Simulation summary

hybrid DFT (HSE06) predicts that a neutral Te monovacancy (V_Te) in Rb2KTeH (#123) (40-atom supercell, referenced to the pure elements) (remark: doubtful: it includes the strain energy of another functional's geometry) has a formation energy E_f of 4.30 eV.
r²SCAN+rVV10 predicts that a neutral native Ga interstitial (Ga_i) in In3Ga2Sb5 (#8) (30-atom supercell, referenced to the pure elements) has a formation energy E_f of 1.77 eV.
DFT (PBEsol) predicts that a neutral Se interstitial in PbCd5Se6 (R3) (24-atom cell, from the pure elements) has a formation energy E_f of 0.86 eV.
MS-B86bl gives a neutral S monovacancy (V_S) in Pd5S2 (#2) (28-atom supercell, S-rich conditions) (remark: doubtful: it includes the strain energy of another functional's geometry) a formation energy E_f of 1.32 eV.
hybrid DFT (HSE06) gives a neutral C vacancy (site 3 of 3) in Zr2Ti3C5 (R-3m) (40-atom cell, from the pure elements) (remark: doubtful: it includes the strain energy of another functional's geometry) a formation energy E_f of 0.85 eV.
hybrid DFT (HSE06) gives a neutral Pt monovacancy (V_Pt) (site 2 of 4) in Sr3Pt8Zn (#8) (36-atom supercell, referenced to the pure elements) (remark: doubtful: it includes the strain energy of another functional's geometry) a formation energy E_f of 2.33 eV.
MACE-MPA-0 (machine-learned potential) predicts that a neutral In vacancy (site 4 of 5) in In5Ga3As8 (Pm) (32-atom cell, from the pure elements) has a formation energy E_f of 2.10 eV.
DFT (LDA) predicts that a neutral Mo-on-Al antisite defect (Mo_Al) in WMo2Al (#225) (32-atom supercell, referenced to the pure elements) (remark: doubtful: it includes the strain energy of another functional's geometry) has a formation energy E_f of -0.38 eV.